TASK on r²SCAN+rVV10 geometries predicts that 2H-WSe2 (P63/mmc) substitutionally doped with hafnium to 6.7×10²⁰ cm⁻³ (4.17% of the tungsten sites) (bulk layered compound, periodic impurities in the neutral charge state, lattice vectors from r2SCAN+rVV10 before doping, SOC off) (remark: not checked against measurements; its carriers are neither clearly free nor bound) has an energy of the conduction valley at 0.25 of the way from K to H relative to the band edge (undoped host) of 0.096 eV, a change on doping in the energy of the conduction valley at 0.25 of the way from K to H relative to the band edge of 0.023 eV and a depth of the valence valley at K below the valence band edge (undoped host) of 0.222 eV. DFT (r2SCAN) gives near-interface B_C–H complex in the SiO2/4H-SiC(11-20) system (Δz = 2.2 Å into 4H-SiC from interface 1) (remark: one site in one model; one charge is only metastable; the same calculation in HSE06 missed its lab check) a transition level above valence band of 4H-SiC (0/-1) of 2.71 eV. DFT (r2SCAN) predicts that substitutional Au on the Bi site (Au_Bi) in Aurivillius-phase SrBi2Ta2O9 (space group Cmc21) has a Bader charge of the Au atom (defect charge +3) of 1.24 e, a Bader charge of the Au atom (defect charge 0) of 1.20 e and a Bader charge of the Au atom (defect charge -2) of 0.56 e. HSE06 on r²SCAN geometries gives Be-doped cubic BN (F-43m) with 1.56% of the B sites substituted (1.3×10²¹ cm⁻³) (neutral dopants on a regular lattice, r2SCAN cell of the dopant-free crystal, SOC off) (remark: not checked against measurements) a Fermi level below the valence band edge (undoped host with as many holes in jellium) of 0.225 eV. rev-vdW-DF2 predicts that the reaction Al(N(CH3)2)3I* → Al(N(CH3)2)2I* + N(CH3)2* on Al/Cu-terminated θ-CuAl2(101) has a Al-N distance in the transition state (breaking bond) of 2.67 Å, a magnitude of the transition state's imaginary frequency (rigid slab) of 88 cm-1, a net Bader charge on the adsorbate in the transition state of -1.21 e and a zero-point correction to the forward barrier of -0.02 eV. DFT (PBEsol) predicts that TiO2 (anatase, 16 f.u.) with Ti partially replaced by 2 Y and 1 W (lowest-energy config. found, stress σ = 0, s.g. P1, ideal anatase axes a ≤ b) (remark: the same calculation in PBEsol on the r2SCAN+rVV10 structure missed its lab check) has an optical permittivity along a of 6.21, an optical permittivity along b of 5.99 and an optical permittivity along c of 5.56. DFT (PBEsol) predicts that fcc Cu Σ3(112)[1-10] symmetrical tilt grain boundary with W solute (solute coverage of one atom per 0.63 nm²) (remark: only its sign in r2SCAN was checked against measurements) has a Rice-Wang change in the work of separation per solute atom (negative if embrittling) (solute at its most stable site on either fracture surface) of 0.14 eV. r²SCAN+rVV10 gives the etch step *In + *OH + HF(g) + NH3(g) → *In-F + H2O(g) + NH3(g) (HF turning OH into H2O, with NH3 as the proton's relay) on bixbyite In2O3(111) hydroxylated with 3.4 bridging OH nm⁻² (A_cell = 1.78 nm²) a highest occupied level of the slab (before the step, relative to vacuum) of -5.78 eV, a lowest unoccupied level of the slab (before the step, relative to vacuum) of -4.04 eV, a highest occupied level of the slab (after the step, with any gaseous product gone, relative to vacuum) of -5.88 eV and a lowest unoccupied level of the slab (after the step, with any gaseous product gone, relative to vacuum) of -4.17 eV. r²SCAN+rVV10//rev-vdW-DF2 predicts that the reaction Ru(EtCp)2* → Ru(cyclo[C(CH2CH2)CHCHCHCH])(EtCp)* + H* on Al/Ru-terminated RuAl(110) (remark: this method puts whole depositions too far uphill; an adsorbate's ring lies on the surface, and has nearly left its metal; the slab's lower magnetic state isn't used) has a reaction energy (each species adsorbed separately) of -1.72 eV. PW6B95-D3(BJ)//ωB97X-D3(BJ) predicts that the gas-phase protolysis Ta(CH3)Cl2I2 + HI → TaCl2I3 + CH4 (remark: the same calculation in ωB97M-V missed its lab check on activation energies) has an activation enthalpy at 298 K (from separated reactants, singlet path) of 24.4 kJ/mol. DFT (r2SCAN) predicts that an extra O atom in amorphous W64B20N16 (mean over cells, without zero-point energy) (remark: not checked against measurements; an unconverged hop may be higher; for H in metallic glasses such barriers are mostly above the measured ones; a learned potential made the glass) has an activation energy of permeation (per atom, from triplet O2 gas) of -0.37 eV. PBEsol ΔSCF on r²SCAN+rVV10 geometries predicts that an N atom (bonded to 2 C and Ti, and to Ge of the surface; one of 2 alike) of intact adsorbed Ti(NMe2)4 on clean Ge(100)-p(2×2) surface with asymmetric dimers (coverage 0.78 × 10¹⁴ cm⁻²) (remark: not checked against measurements) has a core-level N 1s binding-energy shift (relative to N bonded to 2 C and Ti in gaseous Ti(NMe2)4) of 0.71 eV. DFT (r2SCAN) predicts that substitutional Cr on the Ti site (Cr_Ti) in tetragonal SrTiO3 (charge state +2) (remark: metastable, as the same atoms form a lower defect) has a Bader charge of O (mean over 2 atoms 1.7 Å from the defect's centre) of -1.03 e, a Bader charge of O (mean over 2 atoms 1.8 Å from the defect's centre) of -1.08 e, a Bader charge of O (mean over 2 atoms 2.1 Å from the defect's centre) of -1.25 e, a Bader charge of Sr (one atom 3.3 Å from the defect's centre) of 1.64 e, a Bader charge of Sr (mean over 5 atoms 3.4 Å from the defect's centre) of 1.64 e and a Bader charge of Sr (mean over 2 atoms 3.5 Å from the defect's centre) of 1.64 e. transition-state theory with Eckart tunneling on r²SCAN-D4//ωB97X-D3(BJ) predicts that the protonolysis reaction MoBr4 + (CH3)2NNH2 → Mo(CH3N(CH3)NH)Br3 + HBr in the gas phase (remark: the same calculation in ωB97M-V missed its lab check on rates; overstated, as the saddle lies below the reactants) has a log10 of the rate constant in cm³ molecule⁻¹ s⁻¹ (100 °C, high-pressure limit) of -14.4, a log10 of the rate constant in cm³ molecule⁻¹ s⁻¹ (200 °C, high-pressure limit) of -14.5, a log10 of the rate constant in cm³ molecule⁻¹ s⁻¹ (300 °C, high-pressure limit) of -14.5 and a log10 of the rate constant in cm³ molecule⁻¹ s⁻¹ (400 °C, high-pressure limit) of -14.5. PBE0-D3(BJ)//ωB97X-D3(BJ) gives the reactant complex of the gas-phase protolysis Ti(CH3CH(CH3)O)4 + HI → Ti(CH3CH(CH3)O)3I + CH3CH(CH3)OH (spin singlet) (remark: not checked against measurements) an enthalpy at 298 K relative to the separated reactants of -43.5 kJ/mol. r²SCAN with half a core hole predicts that an O atom (neighbours Zn at 1.91 Å (which has 5 O), Zn at 1.92 Å (4 O), In at 2.24 Å (4 O); 3.1 Å from the defect) at an O vacancy (charge 0; the missing O was bonded to 3 In; nearest metals In at 1.3 Å, In at 1.7 Å, In at 3.4 Å, Zn at 3.5 Å and In at 3.5 Å) in amorphous In-Zn-O with In:Zn = 2:1 (broadening of 1 eV, energy axis shifted so the ZnO peak matches experiment) (remark: such values missed their lab check; a learned potential made the glass; the structure isn't a minimum in HSE06; it may ionize in a larger cell; includes a lasting rearrangement of the glass) has an onset of the O K-edge absorption (where the cross-section reaches 0.25 Mb) of 530.87 eV, a centroid of the O K-edge absorption (over 528 to 548 eV) of 538.34 eV, a peak energy of the O K-edge absorption (1st of 2 peaks) of 534.2 eV and a peak energy of the O K-edge absorption (2nd of 2 peaks) of 539.6 eV.